crystal; space group; system; theory; remark; result
RhBi2; P-1; (110) surface, 9.7 Å film; GGA-PBEsol; -; surface energy 0.59 J/m2
RbCuTe3; C2/c; (001) surface, 11.5 Å film; GGA-PBEsol; -; density of states within about 0.2 eV of the Fermi level 0.484 states/eV per atom
Ti5Au2Al; I4/mmm; (100) surface, 10.0 Å film; HSEsol; -; theoretical band gap 0.00 eV
monoclinic YSc2In3Se6; C2/m; Se-site Cl (ClSe) (site 1 of 2), 1 in 18; r²SCAN; doubtful: the cells may differ in a second way, such as a distortion that only some of them made, so their differences needn't come from the stated change; "lattice constant a 6.850 Å; lattice constant b 11.85 Å; lattice constant c 8.341 Å; mean distance from the doped site to its 6 nearest neighbours 3.195 Å; change in volume per atom 2.550 %"
PdN2O6; -; ultrathin sheet; r²SCAN; -; "theoretical widest gap near the Fermi level 1.918 eV; theoretical gap between filled and empty levels 1.918 eV"
orthorhombic Ti13Nb3; Amm2; Ti-site Ta (TaTi) (site 1 of 7), 1 in 26; PET-OMAD-S (machine-learned potential); doubtful: it relaxed to a cell whose proportions differ from the given one's by over 8%; substitution energy 0.15 eV
rhombohedral Ca4Ag2ZnGa; R-3m; Ag-site Au (AuAg), 1 in 8; HSE; -; substitution energy -0.90 eV
tetragonal La2IrO5; I-4; -; r2SCAN+D3(BJ); -; "density of states within about 0.4 eV of the Fermi level 0.348 states/eV per atom; largest spin moment on one atom 0.932 μB"
monoclinic Nb2Mo3S7Se3; Cm; -; rVV10; -; volume 19.8 Å³/atom
monoclinic BiGaO3; P21/c; (0 0 1) slab, 11.3 Å film; mBEEF; doubtful: it includes the strain energy of another functional's geometry; surface energy 0.41 J/m2
monoclinic Ba2Cd2Sb3; C2/m; neutral Ba vacancy (VBa) (6-fold site), 28-atom cell, from the pure elements; r²SCAN; -; formation energy 4.11 eV
tetragonal MoAlSb; I4mm; (1 0 0) slab, 6.9 Å film; GGA-PBEsol; -; surface energy 2.15 J/m2